Ca-doped polar orthorhombic Hf$_{0.5}$Zr$_{0.5}$O$_{2}$ (Pca2₁) with Ca on 3.12% of cation sites and charge-compensating vacancies on 1.56% of O sites, (001) film, ε$_{xx}$ = ε$_{yy}$ = 0%, single SQS cell (Zr$_{16}$Hf$_{15}$CaO$_{63}$) by r²SCAN+rVV10 -> ECN of Ca 5.9, average bond distance of Ca to its bonded neighbors 2.298 Å, ECN of Hf 6.7, average bond distance of Hf to its bonded neighbors 2.129 Å, ECN of Zr 6.6, average bond distance of Zr to its bonded neighbors 2.143 Å
Ca-doped polar orthorhombic HfO$_{2}$ (Pca2₁) with Ca on 3.12% of cation sites and charge-compensating vacancies on 1.56% of O sites, -2% biaxial strain relative to the polar phase's (111) plane, lowest-energy orientation for this phase, one Hf$_{31}$CaO$_{63}$ SQS cell by r²SCAN+rVV10 -> ECN of Ca 5.9, average bond distance of Ca to its bonded neighbors 2.275 Å, ECN of Hf 6.7, average bond distance of Hf to its bonded neighbors 2.115 Å, ECN of O 3.4, average bond distance of O to its bonded neighbors 2.116 Å